Simulation summary

* single Cu-for-Mo substitution 1.2 Å deep in the Si-terminated (10-11) slab of hexagonal MoSi2: rev-vdW-DF2 (remark: this method missed its lab check on pure metals) substitution energy (Cu taken from solid Cu, Mo returned to solid Mo) 1.92 eV, segregation energy (from the like site 4.6 Å deep, negative if this site is favored) -0.81 eV
* bare W(110) surface, Mo(CO)6 adsorbed on a full inhibitor layer of benzotriazole (bound by benzotriazole → C6H5N3*; 2.0 per nm²), less one molecule per cell,, A = 1.48 nm², P = 10 Pa: transition-state theory on rev-vdW-DF2//r2SCAN+rVV10 (remark: not checked against measurements; with estimated vibrations) log10 of the equilibrium fractional coverage by the intact molecule, ignoring reactions (250 °C) -11.3
* baddeleyite-type HfO2, iron in an interstitial position (Fe_i), charge +3, spin 3/2, about Ci symmetry, nucleus: O with 3 Hf at 2.07 to 2.08 Å, 3.63 Å from the atom with the most spin, mean of 2 alike: hybrid DFT (HSE06) isotropic ¹⁷O hyperfine coupling a -0.50 MHz, axial ¹⁷O hyperfine coupling b (A∥ = a + 2b) -0.43 MHz, net spin on the atom (in its Voronoi cell) 0.003 electrons, net p spin on the atom (in its PAW sphere) 0.002 electrons
* reaction Ru(dmbd)(CO)3* → Ru(CH3C(CH)C(CH2)CH3)(CO)3* + H* on Ru(0001) precovered with 7.5 H per nm², 1.59 nm² cell, dmbd: 2,3-dimethylbutadiene: harmonic transition-state theory on RPBE//rev-vdW-DF2 (remark: a ligand is bound by another atom than usual; DFT didn't follow the whole path; may be too fast, as any rise to the separated fragments isn't counted) log10 of the forward rate constant in s⁻¹ (200 °C) 7.5, log10 of the forward rate constant in s⁻¹ (300 °C) 8.6, log10 of the forward rate constant in s⁻¹ (400 °C) 9.4
* diamond-cubic Ge (Fd-3m, No. 227), silver substitutional (Ag_Ge): DD-RSH-CAM (remark: an unsure finite-size correction; this method missed its lab check on levels) zero phonon line (electron capture at charge 0) 0.38 eV
* Cr (single atom) / free-standing pristine 1L 1T-HfSe2: HSE06+rVV10 on r2SCAN+rVV10 geometries (remark: not checked against measurements; may not be converged) barrier to pass through the sheet from where it lands 2.82 eV
* monoclinic ZrO2, tellurium substitutional on oxygen (Te_O), at the O site with 3 Zr neighbors (average distance 2.09 Å), spin moment 1 μB in the +1 charge state and 0 μB in the 0 charge state: HSE06 + one-dimensional multiphonon theory (remark: it has rearranged away from the named sites; one charge is never the lowest (negative U); other routes probably dominate; such values missed their lab check badly, and real capture can be far faster) direct multiphonon capture cross-section at 300 K (electron capture at charge +1) 1.4e-19 cm², direct multiphonon capture cross-section at 150 K (electron capture at charge +1) 1.4e-20 cm², direct multiphonon capture cross-section at 450 K (electron capture at charge +1) 1.1e-18 cm², direct multiphonon capture coefficient at 300 K (electron capture at charge +1) 9.2e-13 cm³/s, activation energy of the capture cross-section near 300 K (electron capture at charge +1) 0.12 eV
* aqueous oxidation of the Si-C bond of SiF3-CH3 (a cluster model of a low-k organosilicate) by peracetic acid, extra explicit H2O: 3, etchant: 1 mol/L, reaction type: multistep oxidation: PBE0-D3(BJ)/SMD//B3LYP-D4 (remark: this method missed its lab check) Gibbs energy barrier at 25 °C (largest rise from the reactants or any minimum reached first) 122.3 kJ/mol, log10 of the Eyring rate per bond in s⁻¹ (25 °C, 1 mol/L of etchant) -8.6
* gaseous ZnMe(SiH3), name: methyl(silyl)zinc: binary-encounter-Bethe (BEB) theory on Hartree-Fock orbitals with an ωB97M-V threshold (remark: not checked against measurements) total electron-impact ionization cross section at 10 eV 0.171 Å², total electron-impact ionization cross section at 12 eV 0.616 Å², total electron-impact ionization cross section at 15 eV 2.00 Å², total electron-impact ionization cross section at 20 eV 4.53 Å², total electron-impact ionization cross section at 30 eV 7.85 Å², total electron-impact ionization cross section at 50 eV 10.2 Å²
* monoclinic Ga2O3 (β phase, C2/m) with a substitutional Si density of 9.5×10²⁰/cm³ (2.5% of the Ga lattice sites), neutral dopant in a periodic supercell, site coordinated by 4 O, undoped r2SCAN lattice parameters, without SOC: TASK on r2SCAN geometries (remark: not checked against measurements) Fermi level above the conduction band edge (undoped host with as many electrons in rigid bands) 0.971 eV, density of states at the Fermi level (undoped host with as many electrons in rigid bands) 1.8e+21 per eV per cm³
* short-circuited WN(0001)/Pca2_1-Hf0.5Zr0.5O2(001)/WN(0001) heterostructure with each electrode terminated by its N plane, 8 cation planes thick, ordered alloy, NiAs-type WN strained to fit the film, abrupt single-domain model, polarization counted from cubic fluorite, at the interface that the polarization points toward: r2SCAN+rVV10 (remark: not checked against measurements; the electrode is strained by up to 7.2%; the relaxation didn't fully converge; an electrode reconstructed; the film reconstructed here) areal density of contacts from the film's Zr to the electrode's N 7.6 per nm², shortest length of contacts from the film's Zr to the electrode's N 2.19 Å, mean length of contacts from the film's Zr to the electrode's N 2.35 Å, areal density of contacts from the film's Zr to the electrode's W 11.4 per nm², shortest length of contacts from the film's Zr to the electrode's W 3.01 Å, mean length of contacts from the film's Zr to the electrode's W 3.40 Å
* the gas-phase dissociative ionization e⁻ + InOBr → InO⁺ (as loosely held pieces) + Br + 2 e⁻: B2GP-PLYP-D3(BJ)//ωB97X-D3(BJ) (remark: not checked against measurements) thermochemical threshold energy at 0 K 11.67 eV
* monoclinic HfO2(010) between Mo(110) electrodes, O atom (bonded to 2 Hf at 2.02 to 2.07 Å and 1 Mo at 2.02 Å; 2.1 Å into the monoclinic HfO2(010) from the electrode's outer plane) in a stack: LAK ΔSCF on r2SCAN geometries (remark: atoms' shifts narrowly missed their lab check; one small model of the interface; the shift's zero is unsure by a few tenths of an eV) core-level O 1s binding-energy shift (relative to the mean line 3 to 5.5 Å from the metal in the monoclinic HfO2(010)) -0.99 eV
* nitrogen incorporated in place of oxygen in an amorphous oxide of In, Ga and Zn in the atomic ratio 1:4:1, at an O site with original bond lengths of 1.87 and 2.10 Å (Ga–O) and 2.18 Å (In–O), EF at the CBM, relative to ½N2 and ½O2: HSE06 (relaxed in HSE06) (remark: a learned potential made the glass; not checked against measurements, and a related check on crystals missed; one site in one model) formation energy (charge +1) 5.85 eV, formation energy (charge 0) 4.29 eV, formation energy (charge -1) 3.90 eV
* MoO(CH3)F3 adsorbed on Mo(110): rev-vdW-DF2 (remark: this method missed its lab check; some starts fell apart, so it may be short-lived) formation energy (against Mo(s), CH4(g), HF(g), H2O(g) and H2(g)) -3.68 eV
* Sn in place of one Si atom 0.4 Å below the Si-terminated NbSi2(10-12) surface: BEEF-vdW on rescaled rev-vdW-DF2 geometries (remark: the same calculation in rev-vdW-DF2 missed its lab check on pure metals) substitution energy (Sn taken from solid α-Sn, Si returned to solid Si) -0.21 eV, segregation energy (from the like site 4.1 Å deep, negative if this site is favored) -1.86 eV
* free pair of neutral manganese and ruthenium atoms, lowest-energy electronic solution found, interaction potential in units of the bare nucleus–nucleus Coulomb energy: scalar-relativistic r2SCAN (remark: not checked against measurements) screening function (1.2 Å apart) 0.00253, screening function (1.3 Å apart) 0.00150, screening function (1.4 Å apart) 0.000842, screening function (1.5 Å apart) 0.000429, screening function (1.6 Å apart) 0.000172, screening function (1.8 Å apart) -6.03e-05
* Al3Ta (I4/mmm, No. 139), (112) surface, axes: 3.8 × 3.8 × 8.6 Å: rev-vdW-DF2 (remark: not checked against measurements) surface energy 1.81 J/m²
* glassy Al2SiO5, reaction Si-O + HF → Si-F + H-O of one molecule with one Si-O bond, single typical site: bond length 1.63 Å, Si under attack with 4 O neighbors, departing O with 2 Si neighbors and a bond angle of 170°: r2SCAN+rVV10 (remark: barely checked against measurements; a learned potential made the glass; other bonds change too; probably about 0.2 eV too low, to judge by coupled cluster on molecules; the search is unsure in glasses with a metal; the highest of 2 saddles) transition-state energy (relative to the free gas and the empty glass) 0.84 eV
* LuNi2Ge2 (I4/mmm, No. 139), at the r2SCAN equilibrium geometry: DFT (r2SCAN) product ρλ of resistivity and mean free path (constant mean free path, along a) 12.2 ×10⁻¹⁶ Ω m², product ρλ of resistivity and mean free path (constant mean free path, along c) 8.55 ×10⁻¹⁶ Ω m², product ρλ of resistivity and mean free path (constant mean free path, from the conductivity's mean over directions) 10.7 ×10⁻¹⁶ Ω m²
* pristine Co(0001), ordered monolayer of the amine C8H19N (R-NH2 → RNH2*, R = octyl), 4.76 molecules per square nanometre, with 1 in the computational cell: optB88-vdW on rev-vdW-DF2 geometries (remark: not checked against measurements) reaction energy per molecule (from the uncoated surface and the gas, negative if favourable) -1.64 eV
* clean (100)-oriented TiN surface, reaction [C6H6N]* + Ru(PhEt)(Et-chd) → [C6H6N]Ru(PhEt)* + Et-chd (Ru(PhEt)(Et-chd) = (1-ethyl-1,4-cyclohexadiene)(ethylbenzene)ruthenium) at a full inhibitor layer of aniline (bound by aniline → C6H6N* + ½ H2; 4.5 per nm²), less one molecule per cell,, 1.78 nm² of surface per supercell: optB88-vdW//r2SCAN+rVV10 (remark: not checked against measurements; from a constrained structure, not a true saddle; its electronic state is in doubt) activation barrier (from the adsorbed state) 2.45 eV
* β-Si3N4, platinum substitutional on silicon (Pt_Si), spin state with total moment 1 μB for defect charge -3 and 0 μB for defect charge -4: hybrid DFT (HSE06) (remark: an unsure charge correction; such values missed their lab check) emission width at 0 K (hole capture at charge -4) 0.48 eV
* amorphous 2:1:1 indium-gallium-zinc oxide, O atom (bonded to 1 In and 2 Ga at 1.86 to 2.19 Å) (the lower in coupling of 2 such), defect-free, melt-quenched sample 6: HSE06 on r2SCAN geometries (remark: such values missed their lab check; a learned potential made the glass) quadrupole coupling C_Q of ¹⁷O 4.14 MHz